DFT results

pristine Ru(0001), band of the up-and-down vibration of H bonded to three Ru (mixed with the in-plane vibration of H bonded to three Ru; 3 modes per cell) at the reacting site before the step SiH2* → SiH* + H* (earlier: SiH4 dissociates at its bond to H, then the fragment gives H to the face), 1.0 nm² cell by PBEsol (remark: such values missed their lab check in r2SCAN+rVV10; one H had left the Si atom beforehand, which the equation doesn't show) => intensity-weighted centroid of the harmonic frequencies 1287 cm^-1
clean AlAs(110), band of the C-C stretch of CH3 bonded to C (the lower in wavenumber of 2 such; one mode per cell) at the reacting site after the step AsH2C(CH3)3(g) → AsHC(CH3)3* + H* (at two bonded surface atoms (bare Al and bare As)), 1.4 nm² cell by r2SCAN+rVV10 (remark: the product may have lower forms) => harmonic frequency ω 822 cm^-1, ω$_{harm}$ (D in place of H) 713 cm^-1
β-Si3N4(10-10) with 4.5 NH2 and 4.5 NH per nm², band of the N-H stretch of hydrogen-bonded NH2 bonded to Hf and Si (one mode per cell) at the reacting site after the step N-H* + Hf(NMe2)4 → N-Hf(NMe2)3* + HNMe2, 1.3 nm² cell by r2SCAN+rVV10 (remark: such values missed their lab check in r2SCAN+rVV10; the product may have lower forms) => harmonic frequency ω 3149 cm^-1, ω$_{harm}$ (D in place of H) 2294 cm^-1
wurtzite GaN, $\mathrm{P_{N}}$–$\mathrm{Ga_{i}}$ center, charge +1, C1 symmetry, further mode above the host's phonon bands: the only one, largest on an N with 5 Ga as neighbours by r²SCAN => harmonic frequency ω 798 cm^-1
clean monoclinic HfO$_2$($\bar{1}$11) surface, band of the antisymmetric Mo-F stretch of F bonded to Mo (one mode per cell) at the reacting site after the step MoF6 → MoF5* + F*, 1.3 nm² cell by PBEsol (remark: such values missed their lab check in r2SCAN+rVV10; other bonds also changed, which the equation doesn't show; the product may have lower forms) => harmonic frequency ω 624 cm^-1
α-cristobalite SiO$_2$(101) slab bearing 4.9 single silanols (≡Si-OH) per square nanometer of surface, band of the antisymmetric deformation of CH3 bonded to C (2 modes per cell) at the reacting site after the step O-H* + SiMe3(OEt) → O-SiMe2(OEt)* + CH4, 1.6 nm² cell by r2SCAN+rVV10 (remark: such values missed their lab check in r2SCAN+rVV10; the product may have lower forms) => intensity-weighted centroid of the harmonic frequencies 1477 cm^-1, ω$_{harm}$ (D in place of H) 1061 cm^-1
Si(110) with adsorbed H covering the rest of the surface, band of the antisymmetric Sn-Cl stretch of Cl bonded to Sn (2 modes per cell) at the reacting site after the step SnCl4(g) → SnCl3* + Cl* (at two bonded surface atoms (bare Si and bare Si)), 1.3 nm² cell by PBEsol (remark: the product may have lower forms) => intensity-weighted centroid of the harmonic frequencies 345 cm^-1
hydroxylated bixbyite In$_2$O$_3$(111) surface with 3.4 bridging OH/nm², band of the In-O stretch of O bonded to In and Mo (mixed with the Mo-Cl stretch of Cl bonded to Mo; one mode per cell) at the reacting site after the step O-H* + MoO2Cl2 → O-MoO2Cl* + HCl, 1.8 nm² cell by r2SCAN+rVV10 (remark: such values missed their lab check in r2SCAN+rVV10; the product may have lower forms) => harmonic frequency ω 343 cm^-1, ω$_{harm}$ (D in place of H) 343 cm^-1